Simulation summary

gas-phase dissociative electron attachment e⁻ + Re(O)Me → ReO + CH3⁻; PBE0-D3(BJ)//ωB97X-D3(BJ) (remark: not checked against measurements; a ground state's spin is unsure; lacks the spin-orbit correction); thermochemical threshold at 0 K: 3.30 eV
formation of neutral [Au(OH)(H₂O)] and H⁺ from the [Au(H₂O)₂]⁺ cation in water; ωB97M-V/SMD//B3LYP-D4 with 12 explicit outer waters plus a DLPNO-CCSD(T) correction found without them (remark: the same calculation in ωB97M-V/SMD missed its lab check; the method's mean absolute error on like measurements is 1.9 log units); ionisation constant pKa at 25 °C: 2.9
Al₃Sc (Pm3̄m), Ni_Sc at the (111) SISF, R = 1/3[1̄1̄2]; r²SCAN; net atomic charge of Ni from Bader analysis, site nearest the fault plane: -2.20 e; d_min(Ni–X) at the site nearest the fault plane, X = any neighboring atom: 2.329 Å; Bader charge of Ni far from the fault: -2.17 e; shortest bond length of Ni in the bulk-like region away from the fault: 2.393 Å; relaxation volume at a bulk-like site far from the fault plane: -5.6 Å^3
hydroxylated β-Ga2O3(010), with 5.8 terminal OH and 5.8 bridging OH per nm², band of the O-H stretch of weakly hydrogen-bonded OH bonded to Ga (2 modes per cell), 1.4 nm² cell; GGA-PBEsol; average length of the stretching bonds: 0.975 Å
amorphous Si3N4 with 4.3 NH2 and 4.3 NH per nm², reaction [C5H7O2]* + Mo(cht)(CO)3 → [C5H7O2]Mo(cht)(CO)2* + CO (Mo(cht)(CO)3 = tricarbonyl(cycloheptatriene)molybdenum) at a full inhibitor layer of acetylacetone (enol) (bound by Hacac + NH2* → C5H7O2* + NH3; 3.4 per nm²), 1.16 nm² cell, gas at 10 Pa; transition-state theory on rev-vdW-DF2//r2SCAN+rVV10 (remark: not checked against measurements; an unconfirmed saddle; its edge-sharing tetrahedra may be unusually reactive; one patch of a glass that a learned potential made; the slab has a lower form; with estimated vibrations); Arrhenius E_a of the reaction from the adsorbed state at 250 °C: 1.34 eV; log10(k/s⁻¹) from the adsorbed state at 250 °C: 0.4; log10 of the rate constant of the reverse reaction in s⁻¹ at 250 °C: 9.6; log10 of the reactive sticking probability at 250 °C: -13.1
amorphous InGaZnO4 (cooled at 3 K/ps), In atom (bonded to 5 O; 3.74 Å from the defect) at an O vacancy (charge 0; the missing O was bonded to 1 In, 1 Ga and 2 Zn; nearest metals Ga at 1.5 Å, Zn at 1.5 Å, In at 2.2 Å, Zn at 2.5 Å and Zn at 3.6 Å); r²SCAN (remark: such values missed their lab check, which had only other elements; a learned potential made the glass); ¹¹⁵In quadrupolar coupling constant C_Q: 344 MHz; asymmetry parameter η of the electric field gradient tensor: 0.70
hydroxylated m-ZrO₂(1̄11) slab carrying 4.5 bridging OH per nm², reaction C4H9S* + H2 → BuSH + H* at a full inhibitor layer of butanethiol (bound by BuSH + OH* → C4H9S* + H2O; 3.0 per nm²), 1.33 nm² supercell, gas pressure 10 Pa; transition-state theory on ωB97M-V//r2SCAN+rVV10 (remark: r2SCAN+rVV10 missed its lab check on layers' densities and losses; a higher saddle may lie on the way; the loss may only thin the layer; the reference surface relaxed to a lower form; the surface rearranged as it relaxed); common logarithm of the net per-site reaction rate in s⁻¹ at 150 °C, competition from other reactions ignored: -14.2; common logarithm of the net per-site reaction rate in s⁻¹ at 250 °C, competition from other reactions ignored: -9.9; common logarithm of the net per-site reaction rate in s⁻¹ at 350 °C, competition from other reactions ignored: -7.1; common logarithm of the net per-site reaction rate in s⁻¹ at 450 °C, competition from other reactions ignored: -5.0
reaction between adsorbed Al(CH₃CH(CH₂)CH₃)2 and adsorbed CuCl that yields adsorbed Al(CH₃CH(CH₂)CH₃)2Cl and an adsorbed Cu atom on the Al-terminated (001) surface of θ-CuAl₂; rev-vdW-DF2 (remark: this method missed its lab check; the saddle has no imaginary mode on a rigid slab; the surface itself rearranges); activation energy relative to the separately adsorbed reactants: 0.48 eV
4H-SiC, Fe-on-Si substitution (Fe_Si), 4H polytype, charge +1, spin 3/2, on the hexagonal site of Si, about C3v symmetry, nucleus: Si with 4 C at 1.87 to 1.91 Å, 3.09 Å from the atom with the most spin, mean of 6 alike; HSE06 (remark: the ground state is unsure; the isotropic part lacks core polarization); isotropic HFCC of ²⁹Si: -9.90 MHz; ²⁹Si anisotropic HFCC A_aniso (A∥ = A_iso + 2A_aniso): -0.67 MHz
amorphous InGaZnO_x (In/Ga/Zn molar ratio 3/1/1), O atom (neighbours Ga at 1.82 Å (which has 5 O), In at 2.04 Å (5 O), In at 2.12 Å (6 O); 2.85 Å from the defect) at interstitial H (charge -1; as H on metal; nearest metals In at 2.0 Å, In at 2.0 Å, In at 2.8 Å, In at 2.9 Å and In at 3.0 Å); LAK ΔSCF on r2SCAN geometries (remark: not checked against measurements; a learned potential made the glass; usually not the lowest form at this charge; includes a lasting rearrangement of the glass; without the cell's charged background, about 0.2 eV higher per unit of positive charge); O 1s core-level shift (CLS) from the mean O binding energy in the pristine film: -0.16 eV
C40 TaSi2 (P6222), r2SCAN structure; HSE06; ballistic-limit conductance per cross-sectional area, current crossing the (0001) plane: 0.341 ×10¹⁵ S/m²; ballistic-limit conductance per cross-sectional area, current crossing the (101̄0) plane: 0.365 ×10¹⁵ S/m²; ballistic-limit conductance per cross-sectional area, current crossing the (112̄0) plane: 0.382 ×10¹⁵ S/m²; ballistic-limit conductance per cross-sectional area, current crossing the (101̄1) plane: 0.389 ×10¹⁵ S/m²
the gas-phase dissociative electron attachment e⁻ + MoCp2(OMe)2 → MoCp2(OMe)⁻ + OCH3; B2GP-PLYP-D3(BJ)//ωB97X-D3(BJ) (remark: not checked against measurements); thermochemical threshold at 0 K: 1.59 eV
a-HfO₂ (6.7 OH/nm²), reaction [C5H9O2]* + Hf(NMe2)4 → NMe2* + [C5H9O2]Hf(NMe2)3* (Hf(NMe2)4 = tetrakis(dimethylamido)hafnium) at a full inhibitor layer of pivalic acid (bound by tBuCOOH + OH* → C5H9O2* + H2O; 3.3 per nm²), less one molecule per cell,, 1.19 nm² supercell, gas pressure 10 Pa; transition-state theory on HSE06-D3(BJ)//r2SCAN+rVV10 (remark: not checked against measurements; from a constrained structure, not a true saddle; in the adsorbed product the ligand only bridges to the surface; one patch of a glass that a learned potential made; the product can fall back, so it assumes a further step that takes 1 s; with estimated vibrations); common logarithm of the net per-site reaction rate in s⁻¹ at 150 °C, competition from other reactions ignored: -16.3; common logarithm of the net per-site reaction rate in s⁻¹ at 250 °C, competition from other reactions ignored: -17.2; common logarithm of the net per-site reaction rate in s⁻¹ at 350 °C, competition from other reactions ignored: -17.8
LaMg₂Pd (Cmcm), r²SCAN geometry, a < c < b setting; HSE06; ballistic-limit conductance per cross-sectional area, current crossing the (111) plane: 0.403 ×10¹⁵ S/m²
the reaction Ru(C6H6)(chd)* + O* → Ru(chd)* + cyclo[CH(O)CHCHCHCHCH]* on Ru(0001), chd: 1,3-cyclohexadiene; harmonic transition-state theory on RPBE//rev-vdW-DF2 (remark: the path may rise further; only an estimate, as no saddle converged); log10 of the forward rate constant in s⁻¹ at 200 °C, per site at unit coverages: 0.5; log10 of the forward rate constant in s⁻¹ at 300 °C, per site at unit coverages: 2.6; log10 of the forward rate constant in s⁻¹ at 400 °C, per site at unit coverages: 4.1; log10 of the backward rate constant in site⁻¹ s⁻¹ at 300 °C and unit coverages: -3.0
GaP, F-on-P substitution (F_P), 1×10²⁰ cm⁻³ defects in the +2 charge state, F displaced from the lattice site on relaxation, without phonon–carrier scattering; PBEsol (partly with r2SCAN force constants) + T-matrix and Boltzmann transport (remark: the same calculation in r2SCAN missed its lab check on dopants that give free carriers); average defect scattering rate of 0.5 THz phonons from mass contrast alone: 0.00032 ns⁻¹; average defect scattering rate of 1 THz phonons from mass contrast alone: 0.0055 ns⁻¹; average defect scattering rate of 1.5 THz phonons from mass contrast alone: 0.033 ns⁻¹; average defect scattering rate of 2 THz phonons from mass contrast alone: 0.15 ns⁻¹; average defect scattering rate of 3 THz phonons from mass contrast alone: 1.4 ns⁻¹